First-principles data

With r2SCAN meta-GGA, we obtain for thallium silver fluoride (Tl4AgF12) (space group I4/mmm) a nearest neighbours (Tl–F) of 2.18 Å and a nearest neighbours (Ag–F) of 2.59 Å.
With r2SCAN+rVV10, we obtain for cesium uranium sulfide (CsUS3) (space group P6_3/mmc) a nearest neighbours (U–S) of 2.63 Å and a nearest neighbours (Cs–S) of 3.68 Å.
Calculations on Na3Tl3PuI8 (space group R-3m) with r2SCAN+U yield a nearest neighbours (Na–I) of 3.25 Å, a nearest neighbours (Pu–I) of 3.26 Å and a nearest neighbours (Tl–I) of 3.52 Å.
Calculations on Ni2PtAl3 (space group P-3m1) with r2SCAN meta-GGA yield a nearest neighbours (Ni–Al) of 2.44 Å and a nearest neighbours (Pt–Al) of 2.55 Å.
Calculations on sodium thallium cobalt chloride (NaTlCo2Cl6) (space group C2/c) with r2SCAN+U+rVV10 yield a nearest neighbours (Co–Cl) of 2.23 Å, a nearest neighbours (Na–Cl) of 2.71 Å and a nearest neighbours (Tl–Cl) of 3.15 Å.
With r2SCAN meta-GGA, we obtain for lanthanum aluminum sulfide (La4Al2S) (space group C2/m) a nearest neighbours (Al–Al) of 2.67 Å and a nearest neighbours (La–S) of 2.92 Å.
With r2SCAN+U, we obtain for ordered Na1.5Li1.5FeCO7P (space group P1) a nearest neighbours (C–O) of 1.28 Å, a nearest neighbours (P–O) of 1.53 Å, a nearest neighbours (Li–O) of 1.91 Å, a nearest neighbours (Fe–O) of 2.03 Å and a nearest neighbours (Na–O) of 2.24 Å.
Calculations on thallium yttrium molybdenum oxide (TlYMo2O8) (space group P-3m1) with r2SCAN meta-GGA yield a nearest neighbours (Mo–O) of 1.72 Å, a nearest neighbours (Y–O) of 2.24 Å and a nearest neighbours (Tl–O) of 2.97 Å.
Calculations on calcium silver chloride (Ca5AgCl12) (space group C2/m) with r2SCAN+rVV10 yield a nearest neighbours (Ag–Cl) of 2.52 Å and a nearest neighbours (Ca–Cl) of 2.68 Å.
Calculations on Ti2VIr2CuAl2 (space group P-4m2) with r2SCAN meta-GGA yield a nearest neighbours (Cu–Al) of 2.61 Å, a nearest neighbours (Ir–Al) of 2.61 Å, a nearest neighbours (Ti–Ir) of 2.64 Å and a nearest neighbours (Ti–V) of 2.64 Å.
With r2SCAN meta-GGA, we obtain for calcium gold germanide (Ca2AuGe) (space group P2_1/m) a nearest neighbours (Au–Ge) of 2.70 Å, a nearest neighbours (Ca–Au) of 3.05 Å and a nearest neighbours (Ca–Ge) of 3.06 Å.
With r2SCAN+rVV10, we obtain for thallium thorium bromide (TlThBr5) (space group Immm) a nearest neighbours (Th–Br) of 2.78 Å and a nearest neighbours (Tl–Br) of 3.21 Å.
With r2SCAN meta-GGA, we obtain for intermetallic Sc2MgAl (space group Fm-3m) a nearest neighbours (Sc–Al) of 3.00 Å and a nearest neighbours (Sc–Mg) of 3.00 Å.
Calculations on Y6C3Cl5 (space group C2/m) with r2SCAN meta-GGA yield a nearest neighbours (Y–C) of 2.42 Å and a nearest neighbours (Y–Cl) of 2.67 Å.
Calculations on intermetallic Mn2Pd3Pt4 (space group C2/m) with r2SCAN meta-GGA yield a nearest neighbours (Mn–Pd) of 2.73 Å, a nearest neighbours (Mn–Pt) of 2.74 Å and a nearest neighbours (Pd–Pt) of 2.74 Å.
With r2SCAN+rVV10, we obtain for ordered Rb3AuI1.5Cl0.5 (space group C2/m) a nearest neighbours (Rb–Cl) of 3.34 Å, a nearest neighbours (Rb–Au) of 3.45 Å and a nearest neighbours (Rb–I) of 3.59 Å.